Computed values

formula, space group, theory, result
Ni8CoSc3, R3m, r2SCAN, magnetisation μ0M 0.23 T; Fermi-level spin polarization -52 %
NiNa4SeO6, C2, r2SCAN+U, Vzz at the Ni nucleus 1.07 ×10²¹ V/m²; ηQ(Ni) 0.34; absolute value of the nuclear quadrupole coupling constant of nickel 4.20 MHz; highest zero-field quadrupole resonance frequency of the Ni nuclei 2.14 MHz; Vzz at the Se nucleus -1.83 ×10²¹ V/m²; ηQ(Se) 0.31
Zn2Rh7Sr3, R-3m, r2SCAN, interband imaginary permittivity ε″ at 3 eV 9.2; interband imaginary permittivity ε″ at 5 eV 5.2
Na12Cs2S7, P-3, HSE06, computed energy gap 2.8 eV
AgCl4F, C2/c, HSE06, computed lowest direct bandgap 2.83 eV; bandgap calculated with spin–orbit coupling (SOC) 2.81 eV
Cu2SmO4, C2/c, r2SCAN, net magnetisation without the 4f contribution 0.00 μB per formula unit
InZnAg2Ca, Imm2, r2SCAN, density of states at the Fermi energy 0.39 per eV per atom
Cd2CaAs2, P-3m1, r2SCAN + SOC, valence-band spin-orbit splitting ΔSO 0.27 eV; spin splitting ΔEVB 0.00 meV; valence-band spin-splitting strength αv 0.00 eV Å; conduction-band spin splitting 0.00 meV; conduction-band spin-splitting coefficient α 0.00 eV Å
Pt6TiZr, P4/mmm, r2SCAN, Bader volume averaged over Zr sites 11.4 Å3; Bader volume averaged over Ti sites 8.9 Å3; Bader volume averaged over Pt sites 17.5 Å3
RuNaCsCl6, C2, r2SCAN+rVV10, net spin moment 0.0 Bohr magnetons per atom
Cs5IrO6, C2/m, HSE06, computed energy gap 0.9 eV
Pb3Ge5Br16, Cm, r2SCAN+rVV10, average net Bader charge per Pb atom 1.18 e; average net Bader charge per Ge atom 1.00 e; average net Bader charge per Br atom -0.53 e
PtSeS, P21/m, r2SCAN+rVV10, bulk modulus 46 GPa
Pd7Mg3Si4, C2/m, r2SCAN, average net Bader charge per Mg atom 1.64 e; average net Bader charge per Pd atom -0.92 e; average net Bader charge per Si atom 0.39 e
W5P4, I4/m, r2SCAN, C_abs/V of a small sphere in water (400–700 nm) 11 μm²/μm³; C_abs/V of a small sphere in water (700–1350 nm) 4.9 μm²/μm³
Cr2WTa, Fm-3m, r2SCAN, unscreened plasma frequency 6.18 eV; root-mean-square Fermi velocity 6.00 ×10⁵ m/s; resistivity–mean free path product (ρλ) 8.19 ×10⁻¹⁶ Ω m²
ZnCa2AsN, P21/m, r2SCAN, me* along b 0.71 m_0; effective electron mass at 20° to the a* axis 0.92 m_0; electron effective mass me* at 20° from c 1.3 m_0
MnAsO4, Pnma, r2SCAN+U, net spin moment 0.0 Bohr magnetons per atom
SnZnMgSe4, I-4, r2SCAN+rVV10 shifted to the HSE06 gap, long-wavelength index of refraction 2.51; ion-clamped dielectric constant 6.30; refractive index at 589 nm 2.78; long-wavelength birefringence 0.069; optical anisotropy Δn (589 nm) 0.076; photon energy hν at the 1 per micron onset of direct absorption 2.24 eV
Na2Y(CO3)2(OH), C2/c, r2SCAN+rVV10, C44 23.5 GPa; C55 24.7 GPa; C66 10.7 GPa; C15 7.9 GPa; C25 -4.8 GPa; C35 2.6 GPa
AlNbO4, I41md, r2SCAN, me* (DOS) 2.6 m_0; conduction band effective density of states Nc at 300 K 1.1e+20 cm^-3; energy separation to the next conduction band 0.39 eV; mh* 1.8 m_0; valence-band density-of-states effective mass 1.7 m_0; Nv at 300 K 5.8e+19 cm^-3
CrPbF5, C2/c, r2SCAN+U shifted to the HSE06 gap, long-wavelength index of refraction 1.63; ion-clamped dielectric constant 2.67; refractive index at 589 nm 1.65; long-wavelength birefringence 0.048; optical anisotropy Δn (589 nm) 0.051; νd 46
OsBr2F2, Cmmm, HSE06, computed lowest direct bandgap 2.46 eV
Ir12Sr2Si7, P-3, r2SCAN, Sr 4d partial density of states at the Fermi level per eV per Sr atom 0.26; Ir 5d partial density of states at the Fermi level per eV per Ir atom 0.45; Si 3p partial density of states at the Fermi level per eV per Si atom 0.20
Zn7Au2Ag2, Imm2, r2SCAN, bandgap calculated with spin–orbit coupling (SOC) 0.00 eV
C22H24N4O10, P-1, HSE06, computed lowest direct bandgap 3.16 eV; bandgap calculated with spin–orbit coupling (SOC) 3.09 eV
BiGa, Fm-3m, r2SCAN+rVV10, band center ε_6p − EF of occupied Bi states -2.97 eV
SnAu8Sb2, P-1, r2SCAN, minimum Au–Sb interatomic distance 2.72 Å; dNN(Au–Au) 2.75 Å; minimum Au–Sn interatomic distance 2.83 Å
In2MgLa, P4/mmm, r2SCAN, shear modulus 38.3 GPa; tensile modulus 92.2 GPa; Poisson's ratio σ 0.20; mass density 6.08 g/cc; bulk modulus B 51.3 GPa; universal anisotropy index (5G_V/GR + KV/KR − 6) 0.13
Tl2NaF3, Immm, r2SCAN+rVV10, minimum Na–F interatomic distance 2.26 Å; minimum Tl–F interatomic distance 2.56 Å
FeCoNa2F8, Cmmm, HSE06, computed energy gap 3.6 eV
Ni17ScLa, R3m, r2SCAN, net spin moment 0.5 Bohr magnetons per atom